Simulation summary

Compound & Case & Theory & Remark & Result \\
\hline
SiH$_{4}$_ads + F_ads → SiH$_{3}$_ads + HF_ads on the Si termination of hexagonal MoSi$_{2}$(10-11) & - & rev-vdW-DF2 & not checked against measurements & reaction energy for separately adsorbed reactants and products 0.43 eV \\
H-terminated Si$_{0.5}$Ge$_{0.5}$(100)-(2×1) (one H per dimer atom) & reaction Ge-H* + HfCl4 → Ge-HfCl3* + HCl, 1.22 nm² of surface per supercell & HSE06-D3(BJ)//r2SCAN+rVV10 & not checked against measurements; one random arrangement of the alloy & final-state energy with products adsorbed, relative to reactants at infinite separation 0.46 eV; reaction energy to the fully separated products, referenced to the separated reactants 0.88 eV; byproduct desorption energy, E$_{des}$ 0.41 eV \\
SiClCH2CHCH2* → SiCH2CHCH2* + Cl* on the Si-terminated CoSi2(111) surface & - & RPBE//rev-vdW-DF2 & not checked against measurements & reaction energy for separately adsorbed reactants and products -0.17 eV \\
bare Mo(110) surface & reaction InMe3 → InMe2* + Me* (InMe3 = trimethylindium) at a full inhibitor layer of aniline (bound by aniline → C6H6N* + ½ H2; 2.6 per nm²), 1.54 nm² of surface per supercell & optB88-vdW//r2SCAN+rVV10 & not checked against measurements & final-state energy with products adsorbed, relative to reactants at infinite separation 1.12 eV \\
otherwise H-covered (11-20) surface of 4H-SiC & reaction CH3* → CH2* + H* (decomposition of an adsorbed fragment; the group's H moves to a surface C atom that is bonded to its site) at two bonded surface atoms (Si-CH3 and bare C), slab model with a 1.07 nm² lateral cell & ωB97M-V//r2SCAN+rVV10 with a CCSD(T) cluster correction & not checked against measurements & Δ$_{r}$E -0.05 eV \\
reaction Rh(MeCp)* → Rh(cyclo[C(CH2)CHCHCHCH])* + H* on Rh(211) & - & r2SCAN+rVV10//rev-vdW-DF2 & this method puts whole depositions too far uphill; the slab's lower magnetic state isn't used & reaction energy for separately adsorbed reactants and products -0.46 eV \\
reaction AlH(acac)* → Al(acac)* + H* on Ir(111) & acac: acetylacetonate & optB88-vdW//rev-vdW-DF2 & this method puts whole depositions too far uphill & reaction energy for separately adsorbed reactants and products 0.06 eV \\
SiF(CH$_{3}$)$_{2}$(ads) → Si(CH$_{3}$)$_{2}$(ads) + F(ads) on the W(110) surface & - & rev-vdW-DF2 & not checked against measurements & reaction energy for separately adsorbed reactants and products 0.08 eV \\
amorphous Al$_{2}$O$_{3}$ with 7.2 OH/nm² & reaction C6H6N* + H2O → aniline + OH* at a full inhibitor layer of aniline (bound by aniline + OH* → C6H6N* + H2O; 4.5 per nm²), 1.11 nm² of surface per supercell & ωB97M-V//r2SCAN+rVV10 & r2SCAN+rVV10 missed its lab check on layers' densities and losses; one patch of a glass that a learned potential made; the slab has a lower form & final-state energy with products adsorbed, relative to reactants at infinite separation -0.68 eV; reaction energy to the fully separated products, referenced to the separated reactants 0.00 eV; byproduct desorption energy, E$_{des}$ 0.68 eV \\
CH$_{2}$NH* dissociation into CH$_{2}$* and NH* on the Al/Rh-terminated RhAl(110) surface & - & RPBE//rev-vdW-DF2 & not checked against measurements & reaction energy for separately adsorbed reactants and products 0.05 eV \\
surface reaction SiClN(CH$_{3}$)$_{2}$* → SiN(CH$_{3}$)$_{2}$* + Cl* on the Ni-terminated δ-Ni$_{2}$Si(100) surface (axes b < a < c) & - & r2SCAN+rVV10//rev-vdW-DF2 & not checked against measurements & reaction energy for separately adsorbed reactants and products 0.09 eV \\
reaction RuCp(CO)2* → RuCp(CO)* + CO* on Ru(10-15) & - & optB88-vdW//rev-vdW-DF2 & this method puts whole depositions too far uphill & reaction energy for separately adsorbed reactants and products -0.61 eV \\
the reaction SiClCH3* → SiCH3* + Cl* on Cu(111) & - & optB88-vdW//rev-vdW-DF2 & not checked against measurements & reaction energy for separately adsorbed reactants and products 0.02 eV \\
amorphous Si$_{3}$N$_{4}$ surface with 4.3 NH$_{2}$ nm⁻² and 4.3 NH nm⁻² & reaction N-H* + MoCl5 → N-MoCl4* + HCl at a full inhibitor layer of CF3C2H4SH (bound by CF3C2H4SH + NH2* → C3H4SF3* + NH3; 3.4 per nm²), less one molecule per cell,, 1.16 nm² of surface per supercell & rev-vdW-DF2//r2SCAN+rVV10 & not checked against measurements; its edge-sharing tetrahedra may be unusually reactive; one patch of a glass that a learned potential made; the reference layer relaxed to a lower form; the slab has a lower form & reaction energy to the fully separated products, referenced to the separated reactants 0.06 eV \\
dissociation AlH* → Al* + H* on Al/Co-terminated CoAl(110) & - & rev-vdW-DF2 & this method puts whole depositions too far uphill & reaction energy for separately adsorbed reactants and products -0.25 eV \\
Si(110), with one H on each top Si atom & reaction Si-H* + SiHCl3 → Si-Cl* + SiH2Cl2, 1.25 nm² cell & rev-vdW-DF2//r2SCAN+rVV10 & not checked against measurements & final-state energy with products adsorbed, relative to reactants at infinite separation -0.30 eV; reaction energy to the fully separated products, referenced to the separated reactants -0.01 eV; byproduct desorption energy, E$_{des}$ 0.28 eV \\
COH* → CO* + H* on Al/Ir-terminated IrAl(110) & - & r2SCAN+rVV10//rev-vdW-DF2 & not checked against measurements & reaction energy for separately adsorbed reactants and products -1.59 eV \\
the reaction Si2H6* → SiH3SiH2* + H* on Ni/Si-terminated NiSi(111) precovered with 2.6 Si per nm² & 1.16 nm² cell & r2SCAN+rVV10//rev-vdW-DF2 & not checked against measurements & reaction energy for separately adsorbed reactants and products -0.96 eV \\
the reaction Mo((CH3)3CN)(NH2)* → Mo((CH3)3CN)(NH)* + H* on Mo/N-terminated β-Mo2N(001) & - & optB88-vdW//rev-vdW-DF2 & this method puts whole depositions too far uphill; the program warned about an electronic state & reaction energy for separately adsorbed reactants and products 0.03 eV \\
bare (100) face of TiN & reaction MoO2Cl2 → MoO2Cl2* (between the inhibitors) at a full inhibitor layer of 1-hexyne (bound by BuCCH → C6H9* + ½ H2; 5.6 per nm²), less one molecule per cell,, 1.78 nm² of surface per supercell & r2SCAN+rVV10 & not checked against measurements & final-state energy with products adsorbed, relative to reactants at infinite separation -4.70 eV \\
amorphous HfO$_{2}$ with 6.7 OH/nm² & reaction O-H* + HfCpCl3 → O-Hf(C5H5)Cl2* + HCl (HfCpCl3 = trichloro(cyclopentadienyl)hafnium) at a full inhibitor layer of bis(dimethylamino)dimethylsilane (bound by SiMe2(NMe2)2 + H* → SiC4H12N* + C2H7N; 1.7 per nm²), less one molecule per cell,, 1.19 nm² of surface per supercell & r2SCAN+rVV10 & not checked against measurements; one patch of a glass that a learned potential made; the separated products may be too high & reaction energy to the fully separated products, referenced to the separated reactants -0.65 eV \\
methylated amorphous SiO2 (a model of SiOCH), with 2.8 Si-CH3 and 1.4 OH per nm² & reaction PH3 → PH2* + H* (with the H going to the surface's O, opening one of the surface's Si-O bonds), 1.45 nm² cell & optB88-vdW//r2SCAN+rVV10 & not checked against measurements; one patch of a glass that a learned potential made; the slab may have a lower form & final-state energy with products adsorbed, relative to reactants at infinite separation 1.37 eV \\
BH$_{3}$(ads) → BH$_{2}$(ads) + H(ads) on the Ni(111) surface & - & RPBE//rev-vdW-DF2 & not checked against measurements & reaction energy for separately adsorbed reactants and products -0.08 eV \\
Al(N(CH$_{3}$)$_{2}$)I* → AlI* + N(CH$_{3}$)$_{2}$* on the Al/Sc-terminated Al$_{3}$Sc(111) surface & - & rev-vdW-DF2 & this method puts whole depositions too far uphill & reaction energy for separately adsorbed reactants and products 0.38 eV \\